RPBE//rev-vdW-DF2 predicts that cyclo[CH2CH2CH2CHCHCH] adsorbed on Si-terminated C49-TiSi2(021) (axes a < c < b) (remark: the same calculation in rev-vdW-DF2 missed its lab check; the surface itself rearranges) has a formation energy (against CH4(g) and H2(g)) of 6.88 eV.
rev-vdW-DF2 gives gaseous In(hfac)(Me)2 (from the crystal with space group I41/a, 8 formula units per primitive cell, an ordered model of a disordered crystal) (remark: a free molecule has an imaginary mode) a dipole moment of 2.93 D, a mean In-O bond length of 2.250 Å and a mean In-C bond length of 2.142 Å.
LAK on r2SCAN geometries predicts that an H atom (neighbours Zn at 1.78 Å (which has 3 O), In at 1.86 Å (3 O); nearest O at 2.53 and 2.60 Å) at an O vacancy holding two H (charge 0; as two H on metals; the missing O was bonded to 4 In; nearest metals In at 2.3 Å, In at 2.6 Å, In at 2.6 Å, In at 2.8 Å and Zn at 3.0 Å) in amorphous In-Zn oxide (In:Zn = 1:2) (remark: such values missed their lab check, which had only other elements; a learned potential made the glass) has a quadrupole coupling C_Q of ²H of 0.045 MHz and a field-gradient asymmetry η of 0.77.
DD-PBE0 predicts that a single O2 molecule in an interstitial position in amorphous 2:1 In-Ga oxide (at a site beside a void where it rests at charge 0 as a triplet O2 molecule, with O bonded to In at 2.62 Å, and O bonded to no metal) (remark: a learned potential made the glass; not checked against measurements, and a related check on crystals missed; one site in one model) has an effective correlation energy U of 0.34 eV.
DD-RSH-CAM predicts that a Mo_Ti center in rutile (O2Ti) has a zero phonon line (hole capture at charge +1) of 2.32 eV, a relaxation energy (hole capture at charge +1) of 1.15 eV, a mean phonon energy (hole capture at charge +1) of 79 meV, a lower bound on the Huang Rhys factor (hole capture at charge +1) of 14.7, a classical barrier to nonradiative capture (hole capture at charge +1) of 0.29 eV and an emission peak if radiative (hole capture at charge +1) of 1.16 eV.
HSE06//r2SCAN+rVV10 gives the reaction HBr(g) → HBr(surface, split or whole) on bare buckled-dimer Ge(100), p(2×2) cell, following HBr adsorption to 0.8 × 10¹⁴ molecules cm⁻² (1.28 nm² cell) (remark: r2SCAN+rVV10 missed its lab check on metals) a mean reaction energy (from zero up to this coverage) of -1.92 eV.
r2SCAN+rVV10 on rescaled r2SCAN geometries predicts that interstitial H in Hf in P63/mmc (most stable site, H taken from H2 gas) has a solution energy (without zero-point energy) of -0.47 eV and a solution energy (with zero-point energy from r2SCAN) of -0.38 eV.
detailed balance with unit sticking on optB88-vdW//rev-vdW-DF2 gives CH4 adsorbed on N-terminated ε-TaN(10-11) (remark: the same calculation in rev-vdW-DF2 missed its lab check on binding energies) a log10 of the desorption rate constant in s⁻¹ (200 °C) of 9.9, a log10 of the desorption rate constant in s⁻¹ (300 °C) of 10.6 and a log10 of the desorption rate constant in s⁻¹ (400 °C) of 11.1.
r2SCAN ΔSCF on r2SCAN+rVV10 geometries predicts that a C atom (bonded to 3 H and C) of intact adsorbed EtSH on p(2×1)-O/Mo(110) (0.5 ML, threefold hollow) (coverage 0.89 per nm²) (remark: its lab check passed, but had no case like this; at best metastable, as a reacted form is lower; the hole is probably overscreened in this small cell) has a core-level C 1s binding energy (from the Fermi level, calibrated to one measured line) of 285.40 eV.
RPBE//rev-vdW-DF2 gives the reaction AlH(iPr-amd)* → AlH* + iPr-amd* on Al/Ni-terminated NiAl(110) (iPr-amd: N,N'-diisopropylacetamidinate) (remark: this method puts whole depositions too far uphill) a reaction energy (each species adsorbed separately) of 1.54 eV.
rev-vdW-DF2 gives Ti(CH3C(CH3)O) adsorbed on N/Ti-terminated TiN(100) a net Bader charge on the adsorbate of 0.05 e, a work function change on adsorption (one adsorbate per 1.07 nm²) of 0.19 eV and a highest harmonic wavenumber of the adsorbate of 3010 cm-1.
r2SCAN+SOC + Boltzmann transport with a constant mean free path gives Mo3NPd2 in P4132 (r2SCAN structure) (remark: the same calculation in r2SCAN missed its lab check; the mean Hall coefficient's sign depends on the scattering that is assumed) an ordinary weak-field Hall coefficient at 295 K (negative if electron-like) of 5.23 ×10⁻¹⁰ m³/C.
B3LYP-D4/C-PCM predicts that the aqueous reaction in which H2O2 combined with NH3 oxidizes the silicon–silicon bond of SiH2(SiH3)-SiH3 (a molecular model of silicon) (3 further explicit waters, etchant at 1 mol/L, its parts already together, multistep oxidation) (remark: this method missed its lab check) has a Gibbs energy rise at 25 °C (between the two points that set ωB97M-V's barrier) of 89.8 kJ/mol.
r2SCAN+rVV10 gives the reaction GaCl(g) → GaCl* (adsorption of a growth species) on bare (11-20) face of AlN (1.07 nm² cell) (remark: not checked against measurements) an adsorption energy (negative if bound) of -2.34 eV.
PBEsol predicts that the band of the Zr-F stretch of F bonded to two Zr (mixed with the antisymmetric Zr-F stretch of F bonded to three Zr; skeletal bend at Zr bonded to five F and three O; 6 modes per cell) on fluorinated monoclinic ZrO2(-111), with 18.0 F per nm² (1.3 nm² cell) (remark: not checked against measurements; less sure, as it couples to atoms that were held) has an infrared intensity (per cell, field normal to the surface) of 59 km/mol.
PBEsol on r2SCAN geometries predicts that interstitial Ru in amorphous AlN (charge -1, Fermi level at mid-gap, mean over cells' lowest sites) (remark: not checked against measurements; a learned potential made the glass) has a solution energy (against bulk Ru) of 3.35 eV and a solution energy (against a free Ru atom) of -4.42 eV.
rev-vdW-DF2 with HSE06 band edges predicts that a Cu_i center in 3C-CSi (with the pure elements as reservoirs) (remark: a lower state may be missing; not checked against measurements) has a formation energy with Fermi level in mid gap of 4.32 eV and a most stable charge with Fermi level in mid gap of 1 e.
HSE06 on r2SCAN geometries predicts that an O atom (bonded to 3 In and 1 Ga at 1.85 to 2.41 Å) in amorphous indium gallium zinc oxide with an atomic ratio of In:Ga:Zn = 5:1:3 (defect-free, quenched sample 4) (remark: such values missed their lab check; a learned potential made the glass) has a quadrupole coupling C_Q of ¹⁷O of -2.80 MHz.
HSE06 gives an O vacancy with added 2 H near the interface of orthorhombic Hf0.5Zr0.5O2(100) on amorphous SiO2 (0.7 Å into the orthorhombic Hf0.5Zr0.5O2 from interface 1) (remark: one site in one model; shallow levels aren't counted; the passivant doesn't stay bonded at the defect; its depth differs with its charge) a stable charge with the Fermi level at the VBM of orthorhombic Hf0.5Zr0.5O2 of 4 e and a stable charge with the Fermi level at the CBM of orthorhombic Hf0.5Zr0.5O2 of 0.00 e.
PBEsol predicts that a S_Co center in fcc Co has a local moment on the solute of 0.1 μB and a change in the total moment from the defect of -2.5 μB.
B2GP-PLYP-D3(BJ)//ωB97X-D3(BJ) predicts that dissociative electron attachment to gas-phase RhH(CO) yielding H⁻ and Rh(CO) (remark: not checked against measurements) has a thermochemical threshold energy at 0 K of 2.22 eV.
RPBE-D3//r2SCAN+rVV10 predicts that AlMe3 adsorbed on hydroxylated tetragonal SrTiO3(001), SrO-ended, with 3.3 OH that bridge two Sr and 3.3 lattice OH per nm² (coverage 0.83 per nm², intact) (remark: not checked against measurements; the real surface's reconstruction is left out; the surface is metastable, as it has a lower form; a bond of the surface opens) has an adsorption energy (against half a free Al2Me6 molecule) of -1.76 eV.
r2SCAN+rVV10 predicts that tricarbonyl(trimethylenemethane)ruthenium adsorbed on a full inhibitor layer of butanethiol (bound by BuSH → C4H9* + S* + ½ H2; 2.7 per nm²) on W(110) (clean surface) (1.48 nm² cell) has a shortest distance from the molecule's H to an inhibitor's S of 2.88 Å, a height of the precursor's Ru above the undisturbed layer's top heavy atom of 1.9 Å and a net Bader charge of the adsorbed molecule of -0.01 e.
B2GP-PLYP-D3(BJ)//ωB97X-D3(BJ) gives the gas-phase dissociative electron attachment e⁻ + Hf(MeCp)2Me → Hf(MeCp)2⁻ + CH3 (remark: not checked against measurements) a thermochemical threshold energy at 0 K of 3.07 eV.